Calculated properties

aqueous [Sn(NO3)(H2O)3]⁺, roughly square pyramidal, singlet, ligand bound by 2 O; ligand, in any protonation state: nitrate by ωB97M-V/SMD//B3LYP-D4 with no outer waters => HOMO eigenvalue -10.446 eV, E(LUMO) (may correspond to a diffuse state) 0.267 eV, continuum solvation energy -371.3 kJ/mol, dipole moment relative to the centre of mass 14.08 D